First-principles data

When MgCu5O6 (P3m1) is calculated with DFT (PBE), the mass density is 5.163 g/cc, the mean nearest-neighbor separation is 1.952 angstrom, the lattice parameter a is 3.200 angstrom, the lattice constant c is 15.88 angstrom and the average distance from the Cu site to its 4 nearest neighbors is 1.970 angstrom.